r²SCAN with half a core hole run on a-InGaZnO4 (low density, 4.75 g/cc), O atom (neighbours Zn at 1.94 Å (which has 3 O), Zn at 2.06 Å (3 O), In at 2.20 Å (5 O), In at 2.21 Å (5 O); 2.78 Å from the defect) at an O vacancy (charge +2; the missing O was bonded to 1 In and 3 Zn; nearest metals In at 2.0 Å, Zn at 2.0 Å, Zn at 2.3 Å, Zn at 3.1 Å and Zn at 3.2 Å), 1 eV broadening, energy scale calibrated to ZnO's measured peak (remark: such values missed their lab check; a learned potential made the glass) finished: O K-edge XANES onset energy at σ = 0.25 Mb = 531.72 eV, centre of gravity of the oxygen K-edge X-ray absorption spectrum over 528–548 eV = 538.48 eV, oxygen K-edge absorption peak energy (1st of 3 peaks) = 534.2 eV, energy of the 2nd of 3 peaks in the O K-edge XANES = 536.0 eV, photon energy at the 3rd of 3 O K-edge absorption maxima = 543.9 eV